{"formula": "Pt2Co", "sg": "I4/mmm, no. 139", "case": "(110) facet, 7.6 Å film", "xc": "HSE03", "remark": "doubtful: it includes the strain energy of another functional's geometry", "surface energy [J m⁻²]": 1.99}